Calculated properties

r2SCAN+rVV10 gives a Si atom (in Cl3Si; bonded to 3 Cl, and to O of the surface) of reacted SiCl4 (split into Cl3Si (on Cu and O) and Cl (on Cu)) on bare (111) face of Cu2O (coverage 0.81 per nm²) (remark: another termination may be more stable; the surface is metastable, as it has a lower form; includes a rearrangement of the slab; other products may be lower) a shortest Si–Cl bond length of 2.01 Å, a longest Si-Cl bond distance of 2.12 Å, a Si–O bond length to the surface of 1.61 Å and a height relative to the topmost heavy atom of the surface before adsorption of 1.6 Å.